Computed values

With r2SCAN molecular dynamics, we obtain for a primary knock-on oxygen atom in IGZO (layered Ga/Zn-ordered structure (b < a < c), PKA bonded to 2 Ga and 2 Zn, 182-atom supercell at 0 K, recoil along [0.73 1 0.09], 38° from aiming at a bonded neighbour, passing 0.5 Å from the O atom 3.2 Å ahead) (remark: may be off, as a trajectory didn't conserve energy well) a peak displacement of the struck atom (15.7 eV recoil) of 4.04 Å. With HSE06 on r2SCAN geometries, we obtain for an H atom (neighbours Zn at 1.69 Å (which has 2 O), Zn at 1.79 Å (3 O); nearest O at 2.52 and 2.61 Å) at an O vacancy with one H 2.9 Å away (charge -1; as H on metal; the missing O was bonded to 1 Ga and 3 Zn; the metals nearest to the vacant site are Zn at 1.7 Å, Ga at 1.7 Å, Zn at 1.7 Å, Zn at 2.6 Å and Zn at 2.9 Å) in non-crystalline In–Ga–Zn oxide with [In]:[Ga]:[Zn] = 1:3:6 (remark: such values missed their lab check, which had only other elements; a learned potential made the glass; metals trap two of the electrons, and in HSE06 such forms are almost never as stable as charge +1) a NQCC C_Q for ²H of -0.038 MHz and a η_Q of 0.80. Calculations on an In atom (bonded to 5 O; 3.05 Å from the defect) at interstitial H (charge -1; as a hydroxyl; nearest metals Zn at 2.4 Å, In at 2.4 Å, Zn at 2.4 Å, In at 2.5 Å and Zn at 2.9 Å) in amorphous In-Ga-Zn oxide (In:Ga:Zn = 5:1:6) with DFT (r2SCAN) (remark: such values missed their lab check, which had only other elements; a learned potential made the glass; the structure isn't a minimum in HSE06; it may ionize in a larger cell; metals trap two of the electrons, and in HSE06 such forms are almost never as stable as charge +1) yield a ¹¹⁵In quadrupolar coupling constant C_Q of 205 MHz and a η_Q of 0.67. With hybrid DFT (HSE06), we obtain for a Be_Si-Ti_Si pair in 4H-silicon carbide (#186) (4H polytype, q = -1, S = 1/2, Si(h)–Si(k) pair, ≈C1 point group) an integrated spin density summed over all Be sites of 0.06 electrons, an integrated spin density summed over all C sites of 0.89 electrons, an integrated spin density summed over all Si sites of 0.04 electrons and an integrated spin density summed over all Ti sites of 0.01 electrons. With r2SCAN+rVV10, we obtain for a Zr atom (in C4H13N2OZr; bonded to O and 2 N, and to 2 O of the surface) of the adsorbed product of the step O-Zr(NMe2)3* + H2O → O-Zr(NMe2)2(OH)* + HNMe2 (earlier: Zr(NMe2)4 binds at O-H and loses NMe2 as HNMe2) on hydroxylated monoclinic HfO2 (-111) facet with 2.3 terminal OH and 2.3 μ-OH groups per nm² (adsorbed at a surface density of 0.76 × 10¹⁴ per cm²) (remark: the product may have lower forms) a Zr–O bond length of 1.96 Å, a smallest bonded Zr–N distance of 2.18 Å, a largest bond length d(Zr–N) of 2.21 Å, a minimum adsorbate–substrate bond length d(Zr–O) of 1.94 Å, a maximum Zr–O bond distance to the substrate of 2.18 Å and a Δz above the uppermost heavy atom of the adsorbate-free surface of 0.9 Å. Calculations on the N_i defect in bixbyite indium(III) oxide (1E20 defects/cc, defect charge +3, free-carrier scattering off) with PBEsol (partly with r2SCAN force constants) + T-matrix and Boltzmann transport (remark: the same calculation in r2SCAN missed its lab check on dopants that give free carriers; the defect's scattering is probably a little low; rough, as an atom is too loosely held to be harmonic) yield an average inverse relaxation time for phonon-defect scattering at 0.5 THz (force-constant change ΔK only) of 0.21 ns⁻¹, an average inverse relaxation time for phonon-defect scattering at 1 THz (force-constant change ΔK only) of 3.5 ns⁻¹, an average inverse relaxation time for phonon-defect scattering at 1.5 THz (force-constant change ΔK only) of 21 ns⁻¹, an average inverse relaxation time for phonon-defect scattering at 2 THz (force-constant change ΔK only) of 98 ns⁻¹, an average inverse relaxation time for phonon-defect scattering at 3 THz (force-constant change ΔK only) of 110 ns⁻¹ and an average inverse relaxation time for phonon-defect scattering at 4 THz (force-constant change ΔK only) of 100 ns⁻¹. With RPBE, we obtain for Mo grain-boundary diffusion in fcc Ir along the Σ5 (210)[001] symmetric tilt boundary (remark: the same calculation in r2SCAN missed its lab check) a substitutional Mo energy relative to the most stable Mo site there of 0.00 eV, a relative energy of the substitutional Mo–vacancy pair on Ir sites, referenced to the most stable Mo state there of 1.15 eV and a ΔE_int for Mo (interstitial or interstitialcy, relative to the most stable Mo state there) of 1.71 eV. Calculations on an In atom (with a share of the trapped electrons; neighbours O at 2.10, 2.13 and 2.24 Å; nearest metal In at 3.11 Å; 2.22 Å from the defect) at interstitial H (charge -1; as a hydroxyl; nearest metals In at 2.2 Å, Zn at 2.3 Å, Zn at 2.3 Å, Zn at 2.5 Å and Zn at 2.8 Å) in indium zinc oxide (amorphous, 1 In per 1 Zn) with LAK ΔSCF on r2SCAN geometries (remark: not checked against measurements; a learned potential made the glass; it may ionize in a larger cell; metals trap two of the electrons, and in HSE06 such forms are almost never as stable as charge +1; without the cell's charged background, about 0.2 eV higher per unit of positive charge) yield an In 3d chemical shift in binding energy, referenced to the average of all In sites in the defect-free film of -0.66 eV. Calculations on P on N's site next to a vacancy of N in wurtzite GaN (P63mc) (net spin 0 μB at charge +1 and 1 μB at charge 0, in a metastable form at charge +1) with HISS + one-dimensional multiphonon theory with HSE06 coupling (remark: from an extrapolated curve; other routes probably dominate; such values missed their lab check badly, and real capture can be far faster) yield a direct multiphonon electron capture cross-section at 300 K, charge state +1 of 2.1e-14 cm². Calculations on an O atom (bonded to 3 In and 1 Ga at 1.90 to 2.30 Å) in indium gallium oxide (amorphous, 2 In per 1 Ga) (melt-quench model no. 5, without defects) with LAK on r2SCAN geometries (remark: such values missed their lab check; a learned potential made the glass) yield a C_Q(¹⁷O) of 3.14 MHz. Calculations on the reaction OH* + N2H4 → NHNH2* + H2O (surface group's replacement) on hydroxylated α-Al2O3(0001) with 15.3 bridging OH per nm² (cell area 1.37 nm²) with r2SCAN+rVV10 (remark: the product isn't quite the equation's) yield a vacuum-aligned highest occupied eigenvalue of the slab in the final state without any gas-phase product of -4.85 eV, an energy of the slab's lowest unoccupied state relative to the vacuum level after reaction and removal of any gas-phase product of -0.58 eV and a change in slab dipole per cell along the outward normal from before to after the step, once any volatile product has left of 0.26 e Å. With hybrid DFT (HSE06), we obtain for the Tc_C defect in carbon (#227) (charge +1, spin 1, about Td symmetry, nucleus: C with 4 C at 1.53 to 1.55 Å, 4.39 Å from the atom with the most spin, mean of 12 alike) a carbon-13 contact hyperfine coupling of 0.24 MHz, a dipolar part of the ¹³C hyperfine interaction, (A∥ − A_iso)/2 of 0.22 MHz and a net unpaired spin inside the atomic Voronoi polyhedron of 0.000 electrons. Calculations on an O atom (bonded to 3 Ga; 3.08 Å from the defect) at an O vacancy holding one H (charge +1; as H on metal; the missing O was bonded to 3 In and 1 Ga; nearest metals In at 2.1 Å, In at 2.1 Å, Ga at 2.4 Å, In at 2.6 Å and In at 3.6 Å) in indium gallium oxide (amorphous, 3 In per 1 Ga) with HSE06 on r2SCAN geometries (remark: such values missed their lab check; a learned potential made the glass) yield a C_Q(¹⁷O) of 5.41 MHz. With RPBE, we obtain for an isolated Si adatom on Zr(0001) (remark: the same calculation in r2SCAN+rVV10 missed its lab check on barriers; the program warned about an electronic state; the slab's magnetism may be an artefact) an E_a for hopping along the fast-diffusion direction of 0.109 eV. With optB88-vdW//rev-vdW-DF2, we obtain for the reaction 6 HfN(s) + N2H4(g) → 2 Hf3N4(s) + 2 H2(g) (remark: not checked against measurements) a ZPE-uncorrected reaction energy (electronic energies only) of -2.42 eV, a Gibbs free energy of reaction at 200 °C and 1 bar partial pressure of each gas of -3.15 eV, a Gibbs free energy of reaction at 300 °C and 1 bar partial pressure of each gas of -3.21 eV and a Gibbs free energy of reaction at 400 °C and 1 bar partial pressure of each gas of -3.27 eV. Calculations on one impact of a neutral 50 eV Ar atom on Si(111) functionalized with CH3 at one per top Si atom (θ = 0°, aim point 0.1 Å from the topmost Si atom, impact parameters 0.96 Å to H at 2.3 Å above the top and 0.99 Å to H at 2.3 Å above the top, T = 0 K, depth positive below the host's topmost atom and negative above) with r2SCAN molecular dynamics (remark: one trajectory, not a mean) yield a nearest-neighbor distance of the projectile at t = 0.8 fs of 3.17 Å, a nearest-neighbor distance of the projectile at t = 5 fs of 2.56 Å, a nearest-neighbor distance of the projectile at t = 9.2 fs of 2.00 Å, a nearest-neighbor distance of the projectile at t = 13.7 fs of 1.60 Å, a nearest-neighbor distance of the projectile at t = 14.7 fs of 1.52 Å and a nearest-neighbor distance of the projectile at t = 19.7 fs of 1.38 Å. With RPBE//r2SCAN+rVV10, we obtain for the etch step (*O)3Si(OH) + H2O(g) + H2O(g) → (*O)2Si(OH)2 + *OH + H2O(g) (H2O breaking the Si-O back bond, with a second H2O as the proton's relay) on α-quartz SiO2(10-10) with 7.6 vicinal silanols per nm² (1.31 nm² cell) (remark: r2SCAN+rVV10 missed its lab check on barriers; a better way to the gas may need less; a lower path may exist) an effective activation energy E_a,eff (largest rise from any state to any subsequent state, desorption included) of 3.06 eV. Calculations on an ordered alloy with C substituting for 1 of 8 N atoms in aluminum nitride (#186) (Al8N7C on the wurtzite lattice, uncharged Cm cell, tensile loading in the [0001] direction, other stresses held at zero) with DFT (r2SCAN) (remark: the structure may change to another form before the highest stress; the cell distorts with no load, and only one orientation of that was followed; on a k-mesh that may miss the band edges) yield a calculated energy gap E_g at 18.4% elongation (top of the filled states to bottom of the empty states, vanishing if the solute adds free electrons or holes) of 0.00 eV. With hybrid DFT (HSE06), we obtain for the Au_B defect in Al7BN8 (#8) (atomically ordered alloy) (remark: spin-orbit coupling matters here, and is left out; less sure for a partly filled d or f shell; the host's gap may be too narrow) a (-1/-2) charge transition level above the VBM of 2.30 eV and a (-1/-2) charge transition level below the CBM of 2.75 eV. With r2SCAN+rVV10 with HSE06 band edges, we obtain for the Gd_Mg defect in ordered Mg0.75Cd0.25Te (#215) (atomically ordered alloy) (remark: the carriers may be the host's own; a further charge may be stable; this method missed its lab check) a maximum stable charge state, q_max of 1 e. With DFT (LDA), we obtain for layered hexagonal (held flat) Zn0.67Mg0.33O with Al on 8.33% of the cation sites and compensating vacancies on 4.17% of the cation sites (stress-free, one quasi-random Zn26Mg16Al4O48 cell) (remark: not checked against measurements) a cell length a of 3.379 Å and a lattice parameter c of 4.275 Å. Calculations on one niobium atom incorporated substitutionally on the silicon sublattice of TiSi2 (C54 phase) 4.6 Å below the Si/Ti-terminated (131) surface (lattice parameters a < b < c) with rev-vdW-DF2 (remark: this method missed its lab check on pure metals) yield a reaction energy ΔE for host + Nb(s) → Nb-substituted host + Si(s) of 1.44 eV. Calculations on a Zn atom (bonded to 4 O; 3.86 Å from the defect) at an O vacancy holding two H (charge 0; as two H on metals; the missing O was bonded to 3 In and 1 Zn; nearest metals In at 2.0 Å, In at 2.1 Å, Zn at 2.5 Å, In at 2.6 Å and Zn at 3.2 Å) in non-crystalline In–Ga–Zn oxide with [In]:[Ga]:[Zn] = 2:1:3 with LAK on r2SCAN geometries (remark: such values missed their lab check; a learned potential made the glass) yield a ⁶⁷Zn NQCC (C_Q) of 23.5 MHz. With rev-vdW-DF2 with HSE06 band edges, we obtain for Bi on Pb's site in PbZrO3 (Pbam) (on the 4h site with 8 O neighbours at a mean 2.73 Å, with the pure elements as reservoirs) (remark: not checked against measurements) a defect formation energy at mid-gap of 0.31 eV and a defect charge state q (E_F at midgap) of 1 e.